First-principles data

In2O2Te (I4/mmm) / LDA+SOC / density of states within about 0.2 eV of the Fermi level: 0.226 states/eV per atom
Ag7Zn3 intermetallic (C2/m), -3% biaxial (001) strain at constant perpendicular cell length / GGA-PBEsol / density of states within about 0.2 eV of the Fermi level: 0.238 states/eV per atom / energy relative to the unstrained cell: 24.93 meV/atom / mean in-plane stress, positive in tension: -9.192 GPa
FeZn6 intermetallic (Fm-3m), +3% (111) biaxial strain / GGA-PBEsol / density of states within about 0.2 eV of the Fermi level: 0.286 states/eV per atom / spin polarisation near the Fermi level: 38.14 % / largest spin moment on one atom: 1.446 μB / magnetocrystalline anisotropy (positive for an easy axis): 0.002 meV/atom / magnetocrystalline anisotropy per volume (positive for an easy axis): 0.020 MJ/m³ / orbital moment of the most magnetic element: 0.036 μB
L12 Pt3In (Pm-3m), -1.6% uniaxial strain along [110] / LDA / density of states within about 0.2 eV of the Fermi level: 0.725 states/eV per atom / mean Fermi velocity: 4.048 10⁵ m/s / energy relative to the unstrained cell: 3.140 meV/atom / uniaxial stress, positive in tension: -4.114 GPa